Computed values

When SbS₂ in C2/m is calculated with BEEF-vdW, the computed electronic band gap is 1.2 eV.